First-principles data

NbCaBaLiO5 in #129 by hybrid DFT (HSE06) => magnetic moment 0.00 Bohr magnetons per atom
ThCe2PbGe4O16 in #21 by DFT (r2SCAN) => magnetic moment 0.00 Bohr magnetons per atom
Hf3YCa2Sb6 in #12 by DFT (r2SCAN) => magnetic moment 0.00 Bohr magnetons per atom
Ta2MoC3 in C2/m by DFT (r2SCAN) => magnetic moment 0.00 Bohr magnetons per atom
AlGaSe3 in #8 by DFT (r2SCAN) => magnetic moment 0.00 Bohr magnetons per atom
ScBiO2 in #166 by DFT (r2SCAN) => magnetic moment 0.00 Bohr magnetons per atom
NaKF2 in #194 by r2SCAN+rVV10 => magnetic moment 0.00 Bohr magnetons per atom
Ag2Pt6LuNaB2 in #38 by DFT (r2SCAN) => magnetic moment 0.00 Bohr magnetons per atom
Au2Co2Ti3 in #139 by DFT (r2SCAN) (remark: the magnetic order is undecided) => magnetic moment 0.42 Bohr magnetons per atom
CoLi2N in #14 by DFT (r2SCAN) (remark: the magnetic order is undecided) => magnetic moment 0.00 Bohr magnetons per atom
Rh3FeMg6B20 in #6 by DFT (r2SCAN) => magnetic moment 0.11 Bohr magnetons per atom
TaLiO2 in #160 by DFT (r2SCAN) => magnetic moment 0.00 Bohr magnetons per atom